| compound | space group | method | remark | average v$_{F}$ [10⁵ m/s] |
|---|---|---|---|---|
| InGa$_{2}$Zn | P4/mmm | r2SCAN meta-GGA | doubtful | 13.07 |